Calculated properties

wurtzite GaN (P63mc), Ge on Ga's site next to P on N's site, charge +1, Cs symmetry | HSE06 at r²SCAN's lattice | d(P–Ge) at the defect 2.175 Å